First-principles data

We ran r²SCAN on r²SCAN+rVV10 geometries on an unsupported 6-cation-layer slab model of the rutile (P42/mnm) TiO2 (110) surface (2×1 cell with bare faces: 1 Ba substituted for Ti, 1 V_O, 38 Å² cell, dopant layer = 2nd cation layer from the surface) (remark: the same calculation in r2SCAN+rVV10 missed its lab check) and found that its barium segregation energy from the film interior, negative if favorable is -0.739 eV per Ba.